An O atom (bonded to 4 In; 3.39 Å from the defect) at an O vacancy (charge 0; the missing O was bonded to 1 In, 1 Ga and 1 Zn; nearest metals Ga at 1.5 Å, Zn at 1.8 Å, In at 1.8 Å, In at 3.4 Å and Zn at 3.4 Å) in a-InGaZnO<sub>4</sub> obtained at a quenching rate of 3 K ps⁻¹ was studied in r²SCAN (remark: such values missed their lab check; a learned potential made the glass; the sign means little, as η is near 1), where its quadrupole coupling C_Q of ¹⁷O equals 1.84 MHz and its field-gradient asymmetry η equals 0.92.
Within HSE06 on r2SCAN geometries, an O atom (bonded to 2 In, 1 Ga and 1 Zn; 2.85 Å from the defect) at an O vacancy holding one H (charge +1; as H on metal; the missing O was bonded to 1 In, 1 Ga and 2 Zn; nearest metals Ga at 1.7 Å, Zn at 2.1 Å, In at 2.5 Å, Zn at 2.8 Å and Zn at 3.5 Å) in a-InGaZnO (In:Ga:Zn = 4:2:3) (remark: such values missed their lab check; a learned potential made the glass; the sign means little, as η is near 1) is found to have a quadrupole coupling C_Q of ¹⁷O of 3.03 MHz.
An O atom (bonded to 2 In and 1 Zn at 1.93 to 2.19 Å) in amorphous In-Ga-Zn oxide (In:Ga:Zn = 5:1:6) (defect-free, quenched sample 3) was studied in r²SCAN (remark: such values missed their lab check; a learned potential made the glass), where its quadrupole coupling C_Q of ¹⁷O equals 4.22 MHz and its field-gradient asymmetry η equals 0.72.
An O atom (bonded to 4 In; 3.32 Å from the defect) at interstitial H (charge +1; as a hydroxyl; nearest metals In at 2.5 Å, In at 2.6 Å, In at 2.8 Å, In at 2.9 Å and In at 2.9 Å) in a-InGaO (In:Ga = 3:1) was studied in LAK on r2SCAN geometries (remark: such values missed their lab check; a learned potential made the glass; the sign means little, as η is near 1), where its quadrupole coupling C_Q of ¹⁷O equals 1.71 MHz.